Calculated properties

Compound	Theory	Remark	Result
amorphous Ge22In13Se65	r2SCAN+rVV10	a learned potential made the glass	harmonic heat capacity (500 K) 0.298 J/(g K); harmonic heat capacity (600 K) 0.299 J/(g K)
melt-quenched amorphous Ge0.18Se0.24S0.58	r2SCAN+rVV10	a learned potential made the glass	harmonic heat capacity (500 K) 0.473 J/(g K); harmonic heat capacity (600 K) 0.479 J/(g K)
amorphous Fe77P18Cr5	DFT-r2SCAN	a learned potential made the glass	harmonic heat capacity (500 K) 0.470 J/(g K); harmonic heat capacity (600 K) 0.475 J/(g K)
melt-quenched amorphous In0.82Zn0.12W0.06O1.53	r2SCAN+rVV10	a learned potential made the glass	harmonic heat capacity (100 K) 0.169 J/(g K); harmonic heat capacity (150 K) 0.241 J/(g K); harmonic heat capacity (200 K) 0.296 J/(g K); harmonic heat capacity (250 K) 0.335 J/(g K); harmonic heat capacity (300 K) 0.363 J/(g K); harmonic heat capacity (400 K) 0.398 J/(g K)
amorphous N49Si46B5 at 2.811 g/cm³	r2SCAN+rVV10	a learned potential made the glass	harmonic heat capacity (500 K) 0.969 J/(g K); harmonic heat capacity (600 K) 1.03 J/(g K)
melt-quenched amorphous Ge0.35As0.3S0.35	r2SCAN+rVV10	a learned potential made the glass	harmonic heat capacity (500 K) 0.409 J/(g K); harmonic heat capacity (600 K) 0.413 J/(g K)
melt-quenched amorphous Si0.7B0.3O1.85	r2SCAN+rVV10	a learned potential made the glass	harmonic heat capacity (500 K) 1.02 J/(g K); harmonic heat capacity (600 K) 1.10 J/(g K)
melt-quenched amorphous La0.56Al0.33Zr0.11O1.555	r2SCAN+rVV10	a learned potential made the glass	harmonic heat capacity (500 K) 0.471 J/(g K); harmonic heat capacity (600 K) 0.486 J/(g K)
melt-quenched amorphous Sn0.7Si0.3O2	r2SCAN+rVV10	a learned potential made the glass	harmonic heat capacity (100 K) 0.174 J/(g K); harmonic heat capacity (150 K) 0.260 J/(g K); harmonic heat capacity (200 K) 0.330 J/(g K); harmonic heat capacity (250 K) 0.384 J/(g K); harmonic heat capacity (300 K) 0.426 J/(g K); harmonic heat capacity (400 K) 0.484 J/(g K)
melt-quenched amorphous Si–C–N–H (31 at.% Si, 35 at.% C, 16 at.% N and 18 at.% H, ρ = 2.638 g/cm³)	r2SCAN+rVV10	a learned potential made the glass	harmonic heat capacity (500 K) 1.12 J/(g K); harmonic heat capacity (600 K) 1.22 J/(g K)
melt-quenched amorphous Hf0.73Al0.27O1.865	r2SCAN+rVV10	a learned potential made the glass	harmonic heat capacity (500 K) 0.376 J/(g K); harmonic heat capacity (600 K) 0.390 J/(g K)
amorphous Al88Si12 oxynitride with 16% N	r2SCAN+rVV10	a learned potential made the glass	harmonic heat capacity (100 K) 0.214 J/(g K); harmonic heat capacity (150 K) 0.385 J/(g K); harmonic heat capacity (200 K) 0.539 J/(g K); harmonic heat capacity (250 K) 0.668 J/(g K); harmonic heat capacity (300 K) 0.771 J/(g K); harmonic heat capacity (400 K) 0.916 J/(g K)
a-Co0.77Ta0.15Cr0.08	DFT-r2SCAN	a learned potential made the glass; some cells are partly ordered	harmonic heat capacity (100 K) 0.187 J/(g K); harmonic heat capacity (150 K) 0.247 J/(g K); harmonic heat capacity (200 K) 0.276 J/(g K); harmonic heat capacity (250 K) 0.292 J/(g K); harmonic heat capacity (300 K) 0.302 J/(g K); harmonic heat capacity (400 K) 0.312 J/(g K)
melt-quenched amorphous Nb0.45Hf0.44Ta0.11O2.28	r2SCAN+rVV10	a learned potential made the glass	harmonic heat capacity (100 K) 0.142 J/(g K); harmonic heat capacity (150 K) 0.213 J/(g K); harmonic heat capacity (200 K) 0.269 J/(g K); harmonic heat capacity (250 K) 0.312 J/(g K); harmonic heat capacity (300 K) 0.343 J/(g K); harmonic heat capacity (400 K) 0.385 J/(g K)
melt-quenched amorphous Sb0.19Se0.38S0.43	r2SCAN+rVV10	a learned potential made the glass	harmonic heat capacity (500 K) 0.362 J/(g K); harmonic heat capacity (600 K) 0.365 J/(g K)
amorphous Si25Te50S25	r2SCAN+rVV10	a learned potential made the glass	harmonic heat capacity (100 K) 0.193 J/(g K); harmonic heat capacity (150 K) 0.232 J/(g K); harmonic heat capacity (200 K) 0.257 J/(g K); harmonic heat capacity (250 K) 0.273 J/(g K); harmonic heat capacity (300 K) 0.284 J/(g K); harmonic heat capacity (400 K) 0.297 J/(g K)